r²SCAN+rVV10//rev-vdW-DF2 gives the Br-loss step SiH2Br2* → SiH2Br* + Br* on the ScSi(010) slab (Sc/Si-terminated, bulk cell edges c < a < b) (remark: the same calculation in rev-vdW-DF2 missed its lab check; it probably has a faster way to split; no saddle was found on the path) a peak energy of the proposed reaction pathway with respect to the gaseous reactant of -3.22 eV.
PBEsol ΔSCF on r²SCAN+rVV10 geometries gives an O atom (in CH3O; bonded to C, and to Ge of the surface) of the adsorbed product of the step MeOH → OMe* + H* (MeOH dissociates at a bond to H) on bare Ge(100) slab with p(2×2) dimer buckling (0.78 nm⁻² coverage) (remark: the product may have lower forms) an O 1s core-level binding energy (CLBE, from the surface's pre-adsorption vacuum level, aligned to one measured peak) of 535.87 eV.
rev-vdW-DF2 predicts that the surface reaction Cu(hfac)(cod)* -> Cu(cyclo[CCH2CH2CHCHCH2CH2CH])(hfac)* + H* over the Al-terminated (001) surface of θ-phase CuAl2 precovered with 3.8 CH3 per nm² (1.83 nm² cell, cod: 1,5-cyclooctadiene, hfac: hexafluoroacetylacetonate) (remark: this method missed its lab check on clean surfaces' barriers; the surface itself rearranges; a bond is so stretched that an adsorbate may be little more than its pieces; an adsorbed state may be short-lived; it may split as it lands; the search may have missed a lower arrangement of the layer; the barrier may be too low, as DFT didn't follow the whole path) has an ETS − EIS, with the adsorbed reactant as initial state of 1.33 eV.
HISS predicts that the point defect Ag_Al in corundum (alumina) (total magnetization (μB): 1 for q = +1, 2 for q = 0) (remark: from an extrapolated curve; such barriers missed their lab check, and real ones can be far lower) has a classical hole trapping barrier from configuration-coordinate potential energy curves, defect charge 0 before capture of 0.08 eV.
r2SCAN predicts that interstitial Zn diffusion in cubic tungsten in Pm-3n (remark: not checked against measurements) has a transition-state solution energy of Zn, highest saddle, vs. elemental bulk Zn of 7.14 eV.
HSE06 gives the La_Hf–H_i pair in orthorhombic hafnium oxide in Pca21 (charge -1, spin 1/2, about C1 symmetry, nucleus: O with 4 Hf at 2.10 to 2.29 Å and 1 H at 2.22 Å, 2.22 Å from the atom with the most spin) (remark: this charge is never the stable one; the electron may be partly the host's own) a ¹⁷O Fermi contact term of -32.7 MHz, an axial component of the ¹⁷O hyperfine tensor, (A∥ − A_iso)/2 of -7.74 MHz, a ¹⁷O quadrupolar coupling constant CQ of -1.37 MHz, an EFG asymmetry (Vxx − Vyy)/Vzz of 0.31, a N↑ − N↓ in the atom's Voronoi cell of 0.047 electrons and an integrated s spin density inside the atomic PAW sphere of 0.004 electrons.
ωB97M-V//ωB97X-D3(BJ) predicts that the gas-phase ligand exchange PtHCl(CO)2 + BH3 → PtH2(CO)2 + BH2Cl (remark: not checked against measurements) has a ΔH_rxn at 298 K of -57.2 kJ/mol, a free enthalpy of reaction ΔrG at 100 °C and 1 bar of -61.7 kJ/mol, a free enthalpy of reaction ΔrG at 200 °C and 1 bar of -63.2 kJ/mol, a free enthalpy of reaction ΔrG at 300 °C and 1 bar of -64.7 kJ/mol and a free enthalpy of reaction ΔrG at 400 °C and 1 bar of -66.3 kJ/mol.
r²SCAN on HSE06 geometries gives the point defect Au_Ga in gallium nitride (charge +1, spin 3/2, about C3v symmetry, nucleus: Au with 4 N at 2.12 Å, part of the defect and with the most spin) (remark: transition-metal guests' couplings missed their lab check; the orbital term is left out, and may be large) a ¹⁹⁷Au isotropic hyperfine coupling constant of -109 MHz and a b(¹⁹⁷Au) (A∥ = A_iso + 2b) of 0.43 MHz.
HSE06 on r²SCAN geometries predicts that an In atom (neighbours O at 2.13, 2.13, 2.14, 2.28 and 2.31 Å; nearest metal Zn at 2.97 Å; 2.2 Å from the defect) at an O vacancy with one H 2.0 Å away (charge 0; as H on metal; the missing O was bonded to 2 In and 2 Zn; the metals nearest to the vacant site are Zn at 1.9 Å, In at 2.0 Å, In at 2.2 Å, Zn at 3.0 Å and Zn at 3.3 Å) in amorphous In-Zn oxide (In:Zn = 1:2) (remark: a learned potential made the glass; it may ionize in a larger cell; this form is never the stable one in HSE06) has a local s spin magnetization inside the PAW sphere of 0.024 electrons, a p component of the local spin magnetization in the PAW sphere of 0.021 electrons and a d-projected spin population within the atomic PAW sphere of 0.007 electrons.
r²SCAN+rVV10 predicts that magnesium-doped zinc blende BeO, 8.33 at.% on the cation sublattice (cell and ions relaxed to zero stress, single Be44Mg4O48 SQS cell) has a Q_Bader(Be), mean of 1.75 e, a Q_Bader(Mg), mean of 1.72 e and a Q_Bader(O), mean of -1.75 e.
HSE06 on r²SCAN geometries gives Sc_In at the (10-10) IDB* inversion domain boundary in hexagonal indium nitride in P63mc (q = 0) (remark: not checked against measurements) an E_seg at the site nearest the fault plane, negative for binding of -0.052 eV and a ΔE_seg (most favorable site near the fault, negative = segregation favored) of -0.055 eV.
LC-ωPBE-D3(BJ)/SMD//B3LYP-D4 predicts that Al-P bond breaking by acid hydrolysis (H3O⁺, aqueous) in the AlCl2(H2O)-PH2 cluster model of AlP (3 additional explicit water molecules, 1 M etchant, hydrolysis) (remark: this method missed its lab check; the change with temperature is unreliable; the metal has fewer neighbors than in many solids, so may react far more easily than its film; the metal may hold too few waters; ωB97M-V's barriers on metals are below measured ones) has a log₁₀(k_TST/s⁻¹) per bond (80 °C, [etchant] = 1 M) of 6.0 and a log₁₀(k_TST/s⁻¹) per bond (160 °C, [etchant] = 1 M) of 5.3.
transition-state theory on RPBE with PBEsol's prefactor predicts that one Ru adatom at the A step of Hf(0001), the step with a square microfacet (remark: the same calculation in r2SCAN+rVV10 missed its lab check on barriers; the slab's magnetism may be an artefact; the prefactor is assumed, and may be tenfold off) has an exchange rate per path for step descent at 25 °C of 58 s⁻¹, an exchange rate per path for step descent at 100 °C of 8300 s⁻¹, an exchange rate per path for step descent at 250 °C of 2.4e+06 s⁻¹ and an exchange rate per path for step descent at 400 °C of 5.6e+07 s⁻¹.
HSE06 predicts that W on La's site in cubic La2O3 in Ia-3 (on the 24d site with 6 O neighbours at a mean 2.45 Å) has a highest stable charge q of 3 e.
r²SCAN on r²SCAN+rVV10 geometries gives a surface Si atom (bonded to 4 N, and to N of the adsorbate; 1.5 Å below the adsorbate-free surface's top heavy atom) beside intact adsorbed pyridine on a-Si3N4 whose surface holds 4.3 F and 4.3 NH per nm² (0.86 nm⁻² coverage) (remark: one small patch, and a learned potential made the glass; the surface is metastable, as it has a lower form) a Q_Bader of Si (ground state) of 3.06 e and a Bader charge on Si in the core-hole state, including the charge of the hole of 2.87 e.
PBE0-D4//rev-vdW-DF2 predicts that solid Cr(C6H7N)(CO)3 (C6H7N has SMILES Nc1ccccc1) (P-1 molecular crystal with 2 formula units in the primitive unit cell) (remark: the same calculation in rev-vdW-DF2 missed its lab check on differences between like compounds; melting and decomposition are ignored; this method overstates metal-organics' vapor pressures, on average over tenfold) has a common logarithm of the equilibrium vapor pressure in Pa at 25 °C of -3.8, a common logarithm of the equilibrium vapor pressure in Pa at 125 °C of 1.2, a common logarithm of the equilibrium vapor pressure in Pa at 175 °C of 2.8, a common logarithm of the equilibrium vapor pressure in Pa at 225 °C of 4.1 and a sublimation temperature at 1 Torr vapor pressure of 425 K.
HSE06 on r²SCAN geometries gives Si-site Pd at a perfect (undissociated) screw dislocation in cubic silicon in Fd-3m (Burgers vector 1/2⟨110⟩, line along ⟨110⟩, core structure: glide set, reconstructed with a double period, one defect per 15.4 Å of line) (remark: the same calculation in r2SCAN missed its lab check) a defect–dislocation interaction energy, attraction counted as positive, Fermi energy 0.22 eV above the valence band edge of 1.74 eV and a defect–dislocation interaction energy, attraction counted as positive, Fermi energy 0.95 eV above the valence band edge of 1.80 eV.
optB88-vdW on rev-vdW-DF2 geometries gives an ordered monolayer of the carboxylic acid C12H24O3 (R-COOH → RCOO* + ½ H2, R = 11-hydroxyundecyl) on adsorbate-free Mo(110) surface (remark: not checked against measurements; a small difference, which magnifies errors; at one density or more, a carboxylate has bent over, and binds through its carbon too) a differential reaction energy per molecule from 4.09 to 4.77 molecules/nm² (negative = favorable) of -3.8 eV.
r2SCAN predicts that bulk CdTe (F-43m) in which 3.12% of the cadmium sites are occupied by lithium (impurity density 4.5×10²⁰ cm⁻³) (periodic dopant array, charge state q = 0, cell fixed to the undoped r2SCAN+rVV10 lattice, no SOC) (remark: the same calculation in HSE06 missed its lab check) has a calculated doping-induced band gap change between the host-like band edges of 0.064 eV.
PBEsol on HSE06 geometries gives the point defect Au_Si in 4H-silicon carbide (4H polytype, charge +1, spin 1, on the hexagonal site of Si, about Cs symmetry, nucleus: Si with 4 C at 1.86 to 1.89 Å, 3.78 Å from the atom with the most spin, mean of 2 alike) (remark: the ground state is unsure; the isotropic part lacks core polarization) an A_iso(²⁹Si) of 6.05 MHz and a ²⁹Si anisotropic HFCC A_aniso (A∥ = A_iso + 2A_aniso) of -0.21 MHz.
HSE06 on r²SCAN geometries predicts that a Zn atom (bonded to 4 O; 2.54 Å from the defect) at interstitial H (charge -1; as a hydroxyl; nearest metals Ga at 2.5 Å, Zn at 2.5 Å, In at 3.0 Å, In at 3.0 Å and Ga at 3.0 Å) in amorphous indium gallium zinc oxide with an atomic ratio of In:Ga:Zn = 1:3:6 (remark: such values missed their lab check; a learned potential made the glass; it may ionize in a larger cell; metals trap two of the electrons, and in HSE06 such forms are almost never as stable as charge +1) has a ⁶⁷Zn C_Q of -24.2 MHz.
r2SCAN gives the point defect Ta_i in sphalerite (zinc sulfide) (remark: the spin is unsure; a lower state may be missing) a number of unpaired electrons (q = +5) of 0.0, a number of unpaired electrons (q = +4) of 1, a number of unpaired electrons (q = +3) of 2, a number of unpaired electrons (q = +2) of 3, a number of unpaired electrons (q = +1) of 2 and a number of unpaired electrons (q = -1) of 0.0.
r2SCAN gives an O atom (bonded to 1 In and 2 Ga; 2.58 Å from the defect) at interstitial H (charge -1; as H on metal; nearest metals In at 1.8 Å, In at 1.9 Å, Ga at 2.6 Å, Ga at 3.0 Å and Ga at 3.1 Å) in amorphous In-Ga oxide (In:Ga = 1:2) (remark: such values missed their lab check; a learned potential made the glass; usually not the lowest form at this charge; includes a lasting rearrangement of the glass) a C_Q (e²qQ/h) of ¹⁷O of 5.04 MHz and an electric-field-gradient (EFG) asymmetry η of 0.34.
optB88-vdW//rev-vdW-DF2 gives the reaction MoO2I* → MoO2* + I* on Si-terminated Mo5Si3(110) (remark: the same calculation in rev-vdW-DF2 missed its lab check; an earlier saddle may be higher; no saddle, and the path may rise further) a peak energy of the proposed reaction pathway with respect to the adsorbed reactant of 0.28 eV.
ωB97X-D3(BJ) predicts that MoH(O)2I + H2 → MoH2(O)2 + HI (gas-phase protonolysis) has an interatomic distance R(Mo-H) of the newly created bond in the first product of 1.72 Å, a BO_Mayer(Mo–H) of the new bond in product 1 of 0.94, a first product's Hirshfeld charge on molybdenum of 0.86 e, a d(H–I) of the new bond in the second product of 1.61 Å and a Mayer bond order of the new H-I bond in the second product of 0.99.
HSE06 on r²SCAN geometries predicts that an O atom (bonded to 1 In and 2 Ga; to 2 In and 2 Ga without the defect; 2.63 Å from the defect) at interstitial H (charge +1; as a hydroxyl; nearest metals Ga at 2.4 Å, Zn at 2.4 Å, Zn at 2.6 Å, In at 2.6 Å and In at 2.7 Å) in amorphous indium gallium zinc oxide with an atomic ratio of In:Ga:Zn = 3:2:1 (remark: such values missed their lab check; a learned potential made the glass) has a C_Q (e²qQ/h) of ¹⁷O of 5.23 MHz.
HISS gives Ti on Ga's site near the interface of amorphous HfO2 on amorphous InGa3Zn2O8 (0.5 Å into the amorphous InGa3Zn2O8 from interface 2, at a site bonded to 4 O) (remark: one site in one model; one charge is only metastable; the glass itself may hold the carrier; includes a wider rearrangement of the stack; not converged with the cell's size) a (+1/0) charge transition level above the VBM of amorphous InGa3Zn2O8 of 3.93 eV.
r²SCAN on r²SCAN+rVV10 geometries gives an O atom (in C2H7O3Sn; bonded to C and Sn, and to Zn of the surface; accepting an H bond from O) of the adsorbed product of the step O-Sn(OMe)3* + H2O → O-Sn(OH)(OMe)2* + MeOH (earlier: Sn(OMe)4 monomer binds at O-H and loses OMe as MeOH) on amorphous InGaZnO4 with 6.9 OH groups/nm² (0.86 nm⁻² coverage) (remark: one small patch, and a learned potential made the glass; the surface is metastable, as it has a lower form; the product may have lower forms) a Q_Bader of O (ground state) of -1.22 e, a Bader charge on O in the core-hole state, including the charge of the hole of -0.74 e and a Bader electron gain ΔN of the adsorbate in response to core ionization (overestimates the transferred charge) of 0.25.
DD-RSH-CAM predicts that the point defect Cl_i in orthorhombic zirconia in Pca21 (remark: a lower state may be missing; the guest may have taken a host atom's site; a charge may not be stable; this method missed its lab check) has a trap level Et − Ev (2−/−) of 5.52 eV and a trap depth Ec − Et (2−/−) of 0.96 eV.
r²SCAN+rVV10 predicts that a surface Ir atom (bonded to 9 Ir, and to Ti of the adsorbate; level with the adsorbate-free surface's top heavy atom) beside intact adsorbed TiI4 on bare Ir(111) slab (0.98 nm⁻² coverage) (remark: partly dissociated, with a bond stretched by over 18%; at best metastable, as a reacted form is lower) has an Ir-Ir bond length (min) of 2.66 Å, a d_max(Ir–Ir) of 2.76 Å and an Ir–Ti bond length to the adsorbate of 2.30 Å.
RPBE//rev-vdW-DF2 gives CH2 adsorbed on Co/Si-terminated CoSi2(110) (remark: the same calculation in rev-vdW-DF2 missed its lab check) a formation energy relative to CH4(g) and H2(g) of 0.77 eV.
LC-ωPBE-D3(BJ)/SMD//B3LYP-D4 predicts that Si–H bond cleavage in the silicon cluster model Si(SiH3)3-H by OH⁻ in aqueous solution (2 extra explicit H2O, [etchant] = 1 M, associative alternative to the lowest pathway found) (remark: this method missed its lab check) has a Gibbs free energy barrier at 25 °C (largest rise from the reactants or any preceding minimum) of 75.3 kJ/mol.